Q: What does r²SCAN give for a neutral missing As atom (site 6 of 6) in Ga7As6Sb [Cm, #8] (42-atom supercell)?
A: The mean radial displacement of the defect's first coordination shell (positive outward) is -0.238 angstrom and the maximum atomic displacement in the host lattice is 0.621 angstrom.

Q: What does r²SCAN give for a neutral missing La atom in LaNi4Zn2 [I4/mmm, #139] (28-atom supercell)?
A: The mean radial displacement of the defect's first coordination shell (positive outward) is -0.100 angstrom and the maximum atomic displacement in the host lattice is 0.374 angstrom.